Computed values

## amorphous indium-gallium oxide (1:2 In:Ga), O atom (neighbours Ga at 1.83 Å (which has 4 O), Ga at 1.86 Å (4 O), In at 2.17 Å (5 O); 2.64 Å from the defect) at an O vacancy (charge 0; the missing O was bonded to 2 In and 2 Ga; nearest metals Ga at 1.5 Å, In at 1.8 Å, In at 2.2 Å, Ga at 2.5 Å and Ga at 3.7 Å), 1 eV broadening, energy scale calibrated to ZnO's measured peak
r²SCAN with half a core hole results
remark: such values missed their lab check; a learned potential made the glass
O K-edge absorption threshold (taken at a cross-section of 0.25 Mb): 532.47 eV
normalized first moment of the O K-edge XAS spectrum over 528–548 eV: 538.73 eV
position of the 1st of 4 absorption peaks at the O K edge: 533.9 eV
O K-edge XAS peak position (peak 2 of 4): 535.7 eV
O K-edge XAS peak energy E<sub>peak</sub> (3rd of 4): 537.8 eV
X-ray absorption peak energy E<sub>p</sub> (O K edge, 4th of 4 peaks): 539.8 eV

## the gas-phase protolysis SiH3N(CH3)2 + (CH3)3CNH2 → SiH2(N(CH3)2)(NHC(CH3)3) + H2
ωB97X-D3(BJ) results
ΔS<sub>r</sub>(T = 298 K, P = 1 bar): -57.8 J/(mol K)
change in zero-point energy on reaction: -18.1 kJ/mol

## migration of the F atom deeper into PtSi at its Si-terminated (011) surface, axes b < a < c, 1.3 F atoms/nm², from its most stable site up to 2.37 Å deep to that 2.37 to 4.73 Å deep
RPBE on rescaled rev-vdW-DF2 geometries results
remark: not checked against measurements
zero-point-exclusive overall barrier height: 1.86 eV

## amorphous indium-gallium oxide (2:1 In:Ga), O atom (bonded to 2 In and 1 Ga; 2.84 Å from the defect) at interstitial H (charge -1; as a hydroxyl; nearest metals Ga at 2.5 Å, In at 2.6 Å, In at 2.7 Å, Ga at 2.8 Å and In at 3.5 Å)
HSE06 on r²SCAN geometries results
remark: such values missed their lab check; a learned potential made the glass; it may ionize in a larger cell; metals trap two of the electrons, and in HSE06 such forms are almost never as stable as charge +1
¹⁷O quadrupolar coupling constant C_Q: 5.22 MHz

## surface reaction HCOOH_ads → CHOH_ads + O_ads on Ru(0001) with 2.9 × 10¹⁴ cm⁻² of preadsorbed CH<sub>2</sub>CHCH<sub>2</sub>, 1.02 nm² cell
harmonic transition-state theory on optB88-vdW//rev-vdW-DF2 results
remark: the same calculation in rev-vdW-DF2 missed its lab check on clean surfaces' barriers
decadic logarithm of the forward rate coefficient in s⁻¹ at 200 °C: 4.8
decadic logarithm of the forward rate coefficient in s⁻¹ at 300 °C: 6.1
decadic logarithm of the forward rate coefficient in s⁻¹ at 400 °C: 7.1

## V_O defect in the vicinity of the interface between Al<sub>2</sub>O<sub>3</sub> and the In-terminated (001) surface of InP, 0.1 Å into the amorphous Al2O3 from interface 1, the upper cation-terminated (001) face of InP against Al2O3, at a site bonded to 1 Al + 2 In
HSE06 results
remark: one site in one model; one charge is only metastable; includes a wider rearrangement of the stack; a charge may be bound only by the small cell; this method missed its lab check
vertical charge transition level above the InP VBM (charge -2 → -1): 1.72 eV
structural relaxation energy after vertical charging, q = -2 to q = -1: 0.43 eV
offset ΔQ of the potential energy minima in the configuration coordinate diagram, -1/-2: 5.3 amu^½ Å

## P at the coincidence interface of Ru(0001) with two sheets of graphene, one solute atom per 0.82 nm², matched at 13:16 surface cells, rotated by 13.9°, graphene strained by -1% and -1%
r²SCAN+rVV10 results
remark: not checked against measurements; an idealized interface, with no sites tried inside the graphene
free-surface segregation energy from a substitutional site in bulk Ru (negative if bound) (solute on the graphene fracture surface): 3.04 eV

## free-standing α-PbO<sub>2</sub>-type (Pbcn) GeO<sub>2</sub>(001) slab with 6 cation layers, indexed on a 4.3 × 5.3 × 4.8 Å cell, 2×1 cell, with 5 H2O taken up on each face per 46 Å² cell
r²SCAN+rVV10 results
remark: not checked against measurements; some molecules are loosely bound and turn easily; sensitive to the arrangement of H; the k-mesh can miss a band edge
EA (bulk band edge, mean of both faces): 4.55 eV

## gas-phase formation of Ta(CH<sub>3</sub>CH<sub>2</sub>O)Cl<sub>4</sub> and HCl from TaCl<sub>5</sub> and CH<sub>3</sub>CH<sub>2</sub>OH by protonolysis
transition-state theory with Eckart tunneling on ωB97M-V//ωB97X-D3(BJ) results
remark: this method missed its lab check on rates; overstated, as the saddle lies below the reactants
log10 per-collision reaction probability (HPL, 100 °C): -3.4
log10 per-collision reaction probability (HPL, 200 °C): -3.8
log10 per-collision reaction probability (HPL, 300 °C): -4.1
log10 per-collision reaction probability (HPL, 400 °C): -4.2

## formation of Al(CH<sub>3</sub>)<sub>2</sub>* and Cl* from Al(CH<sub>3</sub>)<sub>2</sub>Cl* on the Al/Rh-terminated RhAl(110) slab with F preadsorbed at an areal density of 11.9 nm⁻², 1.01 nm² cell
harmonic transition-state theory on optB88-vdW//rev-vdW-DF2 results
remark: the same calculation in rev-vdW-DF2 missed its lab check on clean surfaces' barriers; the layer has a lower arrangement that the search missed; the surface itself rearranges; may include a further rebuilding of the surface; any barrier to entering the layer is left out; may be too fast, as any rise to the separated fragments isn't counted
log10 of the reactive sticking probability at 300 °C, assuming no blocking by the layer: 0.0

## interface-adjacent O interstitial in the Al<sub>2</sub>SiO<sub>5</sub>/GaN(0001) heterostructure, 3.1 Å into the amorphous Al2SiO5 from interface 2, the N face, (000-1), of GaN against Al2SiO5, bonded to 1 Al + 1 O at charge +1, bonded to 1 Al + 1 Si at charge -2
HISS results
remark: one site in one model; the defect moves or rebonds away from this site; the same calculation in HSE06 missed its lab check
Hubbard U of the defect level, U_eff, with q = 0 as the middle charge state: 1.76 eV

## Σ9 (552)/(-1-12)[1-10] asymmetric tilt grain boundary in bcc Ta
PBEsol + spin-orbit coupling + Landauer transport results
remark: the same calculation in r2SCAN missed its lab check; may depend on the cell's size
areal resistance: 1.11 fΩ m²
average probability that an electron coming from the (552) grain is reflected: 65.9 %
average probability that an electron coming from the (-1-12) grain is reflected: 66.3 %
area-normalised Landauer conductance, G/A: 0.5960 ×10¹⁵ S/m²

## gas-phase dissociation LaEt3⁺ → LaEt2 + C2H5⁺
ωB97M-V//ωB97X-D3(BJ) results
remark: not checked against measurements
ΔE<sub>diss</sub>(0 K): 4.18 eV

## surface step TiF<sub>4</sub>* + SiCl<sub>3</sub>* → TiF<sub>3</sub>* + SiCl<sub>3</sub>F* at the (131) surface of C54-phase TiSi<sub>2</sub> with mixed Si/Ti termination (axes a < b < c)
rev-vdW-DF2 results
remark: this method missed its lab check; further bonds break past the saddle
activation energy E<sub>a</sub> (reference: reactants adsorbed separately): 1.38 eV

## CHOH adsorbed on the Mo(321) surface precovered with 3.0 × 10^14 (CH<sub>3</sub>)<sub>3</sub>CN/cm², 1.67 nm² cell
RPBE//rev-vdW-DF2 results
remark: the same calculation in rev-vdW-DF2 missed its lab check on clean surfaces; the layer rearranges into a lower form than its reference; the search may have missed a lower arrangement of the layer
formation energy E<sub>f</sub> with respect to gaseous CH<sub>4</sub>, H<sub>2</sub>O and H<sub>2</sub>: 2.22 eV

## amorphous In-Ga-Zn oxide (In:Ga:Zn = 1:4:1), O atom (bonded to 1 In and 2 Ga at 1.87 to 2.06 Å), defect-free, quenched sample 4
LAK on r²SCAN geometries results
remark: such values missed their lab check; a learned potential made the glass
¹⁷O quadrupolar coupling constant C_Q: 3.73 MHz

## reaction [Cu(H<sub>2</sub>O)<sub>6</sub>]²⁺ + C<sub>9</sub>H<sub>6</sub>NO⁻ ⇌ [Cu(C<sub>9</sub>H<sub>6</sub>NO)(H<sub>2</sub>O)<sub>4</sub>]⁺ + 2 H<sub>2</sub>O in aqueous solution, ligand, in any protonation state: 8-hydroxyquinolinate
r²SCAN-D4/SMD//B3LYP-D4 with no outer waters results
remark: the same calculation in ωB97M-V/SMD missed its lab check; the method's mean absolute error on like measurements is 10.1 log units
log10 of the stability constant at 25 °C: 24.1

## bare Ir(111), ordered monolayer of the carboxylic acid C9H18O2 (R-COOH → RCOO* + ½ H2, R = octyl), 3.93 molecules per nm², 1 per cell
r²SCAN+rVV10 on rev-vdW-DF2 geometries results
remark: not checked against measurements
WF of the uncoated surface: 5.64 eV

## fluorinated anatase TiO2(101), with 5.2 terminal F and 5.2 bridging F per nm², etch step *TiF2 + *O + HF(g) + H2O(g) → *TiF2-F + *O-H + H2O(g), where F is shared with Ti (HF splitting its H-F bond over TiF2 and O, with H2O as the proton's relay), 1.16 nm² cell
r²SCAN+rVV10 results
remark: not checked against measurements
co-adsorption energy of both molecules before reaction (negative if bound): -0.97 eV
reaction energy at infinite separation of both reactants and products: 0.43 eV

## hydroxylated α-Al<sub>2</sub>O<sub>3</sub> (0001) facet with bridge-bonded OH at a surface concentration of 15.3/nm², C atom (in C4H10AlO4; bonded to 2 O and 2 C) of the adsorbed product of the step O-AlMe(OiPr)* + O3 → O-AlMe(OCMe2-OOOH)* (earlier: AlMe2(OiPr) monomer binds at O-H and loses Me as CH4), coverage 0.73 per nm²
r²SCAN ΔSCF on r²SCAN+rVV10 geometries results
remark: not checked against measurements; the product may have lower forms
ΔE<sub>B</sub>(C 1s) relative to C bound to H, O and 2 C in the free Me2Al(OiPr) molecule: 0.01 eV
initial-state part of the C 1s shift (relative to C bonded to H, O and 2 C in gaseous AlMe2(OiPr)): 0.95 eV
final-state effect on the C 1s binding-energy shift with respect to C bonded to H, O and 2 C in gaseous dimethylaluminum isopropoxide: -0.94 eV

## In–N bond cleavage in InF<sub>2</sub>(H<sub>2</sub>O)-NHIn(OH)<sub>2</sub>(H<sub>2</sub>O) (a cluster model of InN) by HCl in aqueous solution, 3 further explicit waters, etchant at 1 mol/L, its parts already together, a path on which the metal first binds the new group
PBE0-D3(BJ)/SMD//B3LYP-D4 results
remark: this method missed its lab check; the change with temperature is unreliable; the metal has fewer neighbors than in many solids, so may react far more easily than its film; the metal may hold too few waters; ωB97M-V's barriers on metals are below measured ones; forms with a further bridge, which can be much lower, were left out
log10 of the pseudo-first-order Eyring rate constant per bond in s⁻¹ at 80 °C and 1 mol/L preassociated etchant: 2.4

## isolated Ta adatom on Cu(100) under 3% biaxial tensile strain
transition-state theory on RPBE with r²SCAN+rVV10's prefactor results
remark: not checked against measurements; the adatom is metastable, as it's lower once it enters or rearranges the surface; functionals disagree on its spin; the prefactor is assumed, and may be tenfold off; only a scale, as the barrier is under 3 kT
rate per path of the adatom exchange mechanism with a surface-layer atom at 400 °C: 2.1e+11 s⁻¹

## Zr-doped PbTiO<sub>3</sub> perovskite (6 Zr replacing Ti per 8 f.u.), one quasi-random cell, stress-free, space group Cc, pseudocubic axes a ≤ b ≤ c
PBEsol results
remark: not checked against measurements
cell length a: 4.079 Å
unit-cell edge length b: 4.079 Å
lattice constant c: 4.140 Å
V<sub>f</sub>.u.: 68.88 Å^3
average inter-octahedral bond angle at the shared anions: 161.1 °
largest cell-angle deviation Δθ<sub>max</sub> from 90°: 0.4 °

## amorphous gallium-zinc oxide (1:1 Ga:Zn), Ga atom (neighbours O at 1.86, 1.88 and 1.92 Å; nearest metal Zn at 2.77 Å; 1.89 Å from the defect) with the most spin in its sphere at an O vacancy holding one H (charge 0; as H on metal; the missing O was bonded to 1 Ga and 2 Zn; nearest metals Zn at 1.6 Å, Ga at 1.9 Å, Zn at 1.9 Å, Ga at 3.3 Å and Ga at 3.4 Å)
r2SCAN results
remark: a learned potential made the glass; this form is never the stable one in HSE06
s-orbital spin population in the atom's PAW sphere: 0.156 electrons
atomic p spin population (PAW sphere): 0.112 electrons
d-orbital spin population in the atom's PAW sphere: 0.004 electrons

## regular Si-O bonding site near the all-amorphous interface of Y<sub>2</sub>O<sub>3</sub> on SiO<sub>2</sub>, 0.7 Å into the amorphous SiO2 from interface 1, total charge 0, reaction: among the atoms of Si-O + a free H atom, a step that breaks Y-O, Y-O and Si-O and forms Y-O, Y-O, Y-O and O-H
RPBE results
remark: one path at one site in one model; an end point may not be fully relaxed; may include a change elsewhere in the stack; not checked against measurements
relative energy of the initial state, neutral site plus free H atom as reference: 0.47 eV
energy of the final state relative to the neutral site alone and an isolated H atom: -0.15 eV

## hexagonal GaN, Li<sub>Ga</sub>-S<sub>N</sub> associate, net spin 2 μB at charge +1 and 1 μB at charge 0
DD-r²SCAN results
generalized coordinate change ΔQ, charge states +1/0: 1.88 amu^½ Å
largest single-atom relaxation between charge states +1 and 0: 0.19 Å

## addition WO<sub>2</sub>Cl<sub>2</sub>(g) + HBr(g) → WO(OH)BrCl<sub>2</sub>(g)
ωB97M-V//ωB97X-D3(BJ) results
Eckart tunnelling correction κ for the highest-energy TS at 100 °C: 2.6
Eckart tunnelling correction κ for the highest-energy TS at 200 °C: 1.8
Eckart tunnelling correction κ for the highest-energy TS at 300 °C: 1.5
Eckart tunnelling correction κ for the highest-energy TS at 400 °C: 1.3

## clean Pt(111), O atom (in C3NiO3; bonded to C; O-C 1.13 Å) of the adsorbed product of the step Ni(CO)4 → Ni(CO)3* + CO*, coverage 0.94 per nm²
r²SCAN ΔSCF on r²SCAN+rVV10 geometries results
remark: not checked against measurements; the program warned about the relaxation's electronic state; the product may have lower forms
O 1s BE shift, initial-state part (adsorbate-free surface WF added, reference: O bonded to C in gas-phase Ni(CO)<sub>4</sub>): 0.59 eV

## cubic InP (F-43m, no. 216), Be<sub>In</sub>-P<sub>In</sub> associate, charge -1, Cs symmetry, local vibrational mode: the 5th highest of 13 found about its light atoms
r2SCAN results
remark: further local modes may be missing; the cell may be too small; may lie within the host's longitudinal optical band
proportion of the vibrational mode's kinetic energy localised on the phosphorus of the defect: 0.20
kinetic energy fraction of the mode localized on the larger contributor of the 2 P neighbors at 2.24 Å from the defect Be: 0.19
kinetic-energy fraction of the mode carried by the higher-contributing of 2 P atoms 2.32 Å from the defect's P: 0.09
fraction of the mode's kinetic energy on a P atom 2.32 Å from the defect P (smaller fraction of 2 such atoms): 0.08
mode KE fraction on one P at 2.24 Å from defect Be (lower of 2 values): 0.04
kinetic energy fraction of the mode localized on the larger contributor of the 2 P neighbors at 2.26 Å from the defect Be: 0.04

## a-InGaZnO (In:Ga:Zn = 2:3:1), Zn atom (bonded to 3 O and 1 H; to 4 O without the defect; 1.66 Å from the defect) at an O vacancy holding one H (charge -1; as H on metal; the missing O was bonded to 1 In, 1 Ga and 2 Zn; nearest metals Zn at 1.8 Å, Zn at 1.9 Å, Ga at 2.1 Å, In at 2.4 Å and In at 3.4 Å)
LAK on r²SCAN geometries results
remark: such values missed their lab check; a learned potential made the glass; metals trap two of the electrons, and in HSE06 such forms are almost never as stable as charge +1
⁶⁷Zn quadrupole coupling constant (C_Q): 19.3 MHz

## polar orthorhombic (Pca21) HfO2 with Y on 6.25% of the cation sites and compensating vacancies on 1.56% of the O sites, (111) film at -2% biaxial strain, one quasi-random Hf30Y2O63 cell, uniform polarization reversal with the polar and spacer layers swapping roles
r²SCAN+rVV10 results
remark: not checked against measurements
activation barrier for ferroelectric switching: 60.3 meV per formula unit
energy of the switched state referenced to the as-built state, dopants staying on the same sites: 17.8 meV per formula unit
spontaneous polarisation along c, taken as half the switched charge: 53.1 μC/cm2
OOP spontaneous polarization: 31.6 μC/cm2

## cubic NiAl (Pm-3m, no. 221), Mn_Al–O_Ni pair with O off-center, CsCl type structure, 108-site supercell
RPBE on rescaled r²SCAN geometries results
remark: not checked against measurements; may include binding to the vacancy beside O; only an order of magnitude, with no vibrational entropy
log₁₀ K<sub>eq</sub> for the pairing reaction X + Y ⇌ XY at 100 °C (dilute limit, concentrations normalized per host atom): 2.3
log₁₀ K<sub>eq</sub> for the pairing reaction X + Y ⇌ XY at 400 °C (dilute limit, concentrations normalized per host atom): 1.9